{"compound": "O2ScZn", "space_group": "Pc, No. 7", "method": "r2SCAN meta-GGA", "heat of formation [eV per atom]": -2.7}